formula & space group & functional & compression modulus [GPa] \\
\hline
TiPt$_7$ & P$\bar{6}$m2, hexagonal & r²SCAN & 261 \\
CuZnInSe$_3$ & Cm, monoclinic & PBEsol & 63 \\
Y$_4$S$_3$O$_4$ & Amm2, orthorhombic & SevenNet-l3i5 (machine-learned potential) & 89 \\
Y$_2$MgAl & P4/mmm, tetragonal & PET-OMat-S (machine-learned potential) & 50 \\